Calculated properties

Gd₂Pt₃Si₂ (Pbam)
functional: PBE+U
largest spin moment on one atom: 6.890 μB